Simulation summary

Task: estimate the r²SCAN+rVV10 result for C16H28N6O18P4Zn2 (space group P-1).
Answer: elastic constant (C45) -3.5 GPa, elastic constant (C46) 2.8 GPa and elastic constant (C56) -1.1 GPa